First-principles data

Crystal & Space group & Case & observed & Theory & Remark & Result \\
\hline
ordered TaCo6Al0.5Ga0.5 & I4/mmm, #139 & - & - & GGA-PBEsol & doubtful & spin polarization around the Fermi energy -48.84 % \\
ordered TlOCl0.5Br0.5 & Pmm2, #25 & 2D sheet, 1-layer & - & rVV10 & doubtful & hole effective mass (harmonic mean over directions) 0.761 m_e \\
2H-NbS2 & P63/mmc & Sc substituting for Nb, 12.5% Sc & - & r2SCAN+D3(BJ) & - & unit-cell parameter a 3.362 angstrom; length of lattice vector c 11.95 angstrom; mean dopant-site bond length (CN = 6) 2.539 angstrom; relative change in volume per atom 1.775 % \\
MoV2 & - & film, in (110) orientation,, with a thickness of about 11 Å & - & GGA-PBEsol & - & E_vac − E_F 4.78 eV \\
Ni4Zr2HfGe2Si2 & Immm, #71 & - & - & r²SCAN & - & DOS within ~0.4 eV of E_F 0.374 states/eV per atom; isotropic shear modulus μ (Hill approximation) 108.4 GPa; Hill Young's modulus E_H 269.4 GPa; energy of mixing ΔE_mix (reference states: Zr3Ni4Ge2Si2 and Hf3Ni4Ge2Si2, both in space group Immm) 13.84 meV per atom; VRH Poisson's ratio 0.242; longitudinal acoustic velocity (polycrystalline average) 6.185 km/s \\
VCr & Imma & (110) surface, 5.8 Å film & - & OFR2 & - & E_vac − E_F 3.94 eV \\
β-Li3PO4 & - & Br dopant on an O site (site 3 of 3), site fraction 1/16 & undoped Li3PO4 (γ, Pnma): band gap 8.0 eV (single crystal) & HSE06 & - & theoretical max. energy gap near E_F 3.002 eV; theoretical gap between the highest occupied and lowest unoccupied levels 2.216 eV; total magnetic moment per cell 1 Bohr magnetons; maximum site-projected spin moment 0.284 Bohr magnetons \\
ordered LiTa0.5Nb0.5O3 & Pmm2, #25 & neutral O-site vacancy (next to 2 Li and 2 Nb), 40 atoms/cell & - & HSE06 & doubtful: the moment doesn't fit the electron count, so bands are partly filled on this k-mesh & theoretical max. energy gap near E_F 2.738 eV; theoretical gap between the highest occupied and lowest unoccupied levels 0.000 eV; total magnetic moment per cell 1.5 Bohr magnetons; maximum site-projected spin moment 0.243 Bohr magnetons \\
CaYPd5Ge2 & P4/mmm & As substituting for Ge, 1 in 8 & - & HSE06 & - & DOS within ~0.4 eV of E_F 0.361 states/eV per atom \\
(110)-oriented Cu2NiCo2 surface & I4mm, #107 & 3.5 Å thick layer & - & HISS & doubtful: it includes the strain energy of another functional's geometry & surface energy σ 1.43 J/m2 \\
(11-20)-oriented CuNi3Ti2 surface & P-3m1, #164 & 8.3 Å thick layer & - & optB86b-vdW & doubtful: it includes the strain energy of another functional's geometry & surface energy σ 2.09 J/m2 \\
Bi2FeZr3Sc3 & P-62m, #189 & W dopant on a Zr site, doped with 16.7% tungsten & - & r²SCAN & doubtful: the cells may differ in a second way, such as a distortion that only some of them made, so their differences needn't come from the stated change & DOS within ~0.4 eV of E_F 0.867 states/eV per atom \\